PBEsol+SOC run on Sc2Co3Ge (No. 194) finished: density of states within about 0.4 eV of the Fermi level = 1.084 states/eV per atom
r²SCAN run on SrFe2Se4 (No. 87) finished: volume = 25 Å³/atom
PBEsol+SOC run on InGa6AlN8 (No. 216), neutral V_{Ga} defect, 32-atom cell (remark: doubtful: the moment doesn't fit the electron count, so bands are partly filled on this k-mesh) finished: net spin moment of the cell = 1.602 μB, largest spin moment on one atom = 0.329 μB, largest orbital moment on one atom, in size = 0.000 μB
PBEsol+DMFT run on Mn3Fe3Ga2 (No. 47), neutral V_{Fe} defect (site 2 of 3), 32-atom cell finished: largest lasting moment of a d shell in the paramagnet = 2.523 μB, largest instantaneous moment of a d shell = 2.988 μB